Calculated properties

1. Cu (Fm-3m), C-O pair (interstitial C and interstitial O), 108-site supercell, 2.75 Å apart, sharing 2 host neighbours, C beside 6 Cu, O beside 6 Cu: DFT-r2SCAN change in the relaxation volume on pairing -0.1 Å³, largest displacement of a host atom 0.22 Å, Bader charge of C -0.92 e, shortest C-Cu distance 1.89 Å, Bader charge of O -1.14 e, shortest O-Cu distance 1.93 Å
2. Al (Fm-3m), Cu-O pair (Cu on Al's site and interstitial O), 108-site supercell, 3.33 Å apart, sharing 2 host neighbours, O beside 4 Al: DFT-r2SCAN change in the relaxation volume on pairing 0.3 Å³, largest displacement of a host atom 0.15 Å, Bader charge of Cu -0.86 e, shortest Cu-Al distance 2.76 Å, displacement of Cu off the lattice site 0.03 Å, Bader charge of O -1.86 e